amorphous HfO2 with 6.7 F atoms/nm², C atom (bonded to 3 H and Al; C-Al 1.97 Å) of intact adsorbed AlMe2Cl, surface coverage 0.84 nm⁻² by r²SCAN+rVV10 (remark: one small patch, and a learned potential made the glass; the surface is metastable, as it has a lower form) => shortest C-H bond distance 1.09 Å, longest C–H bond 1.10 Å, height relative to the topmost heavy atom of the surface before adsorption -0.6 Å
O(2×1)/W(110) with threefold-hollow adsorption at θ_O = 0.5, C atom (in C2H6N; bonded to 3 H and N; one of 2 alike) of the adsorbed product of the step Hf(NMe2)4 → Hf(NMe2)3* + NMe2*, surface coverage 0.88 nm⁻² by r²SCAN+rVV10 (remark: the product may have lower forms) => shortest C-H bond distance 1.09 Å, longest C–H bond 1.10 Å, carbon–nitrogen bond length 1.48 Å, height relative to the topmost heavy atom of the surface before adsorption 1.7 Å